At the rev-vdW-DF2 level, the saddle-point configuration for an inward O hop at the Ru(10-11) surface (between the most favorable on-surface site and the most favorable site in the first 2.15 Å below the surface, 1.5 O atoms/nm²) shows a Δr_max (host atoms) of 0.80 Å and a lattice distortion energy of the host of 2.17 eV.

At the rev-vdW-DF2 level, interstitial C in the subsurface region of the Si/Ti-terminated C54 TiSi₂(131) surface (axes a < b < c, 1.4 C atoms/nm², most stable site at most 2.15 Å below the surface) (remark: a host atom moved far off its site) shows a Δr_max (host atoms) of 1.40 Å and a lattice distortion energy of the host of 1.39 eV.

At the rev-vdW-DF2 level, the transition state for diffusion of F into the Sc-terminated ScSi(010) surface (axes c < a < b, 1.7 F atoms/nm², between its most stable site up to 2.15 Å deep and that 2.15 to 4.3 Å deep) shows a Δr_max (host atoms) of 0.57 Å and a lattice distortion energy of the host of 1.33 eV.

According to rev-vdW-DF2, the activated complex for nitrogen diffusion into the (0001) face of Ti₅Si₃ terminated by silicon and titanium (weakest-bound N_ads of 2 per cell (4.2 atoms nm⁻²), between its minimum-energy sites on the surface and in the first 2.15 Å below, coadsorbates staying on the surface) (remark: a whole plane shifted sideways, so it may depend on the slab's size) has a maximum displacement of a substrate atom due to all N atoms in the supercell of 0.83 Å and a host-lattice strain energy per cell due to all N atoms of 1.67 eV.